First-principles data

Calculations on C on Si's site near the interface of SiO2 on the polar faces of 4H-SiC (0.8 Å into the 4H-SiC from interface 1, the Si face, (0001), of 4H-SiC against SiO2, at a site bonded to 3 C + 1 O) with HISS (remark: one site in one model; a metastable level in HSE06; the same calculation in HSE06 missed its lab check) yield a transition level above valence band of 4H-SiC (0/-1) of 3.42 eV.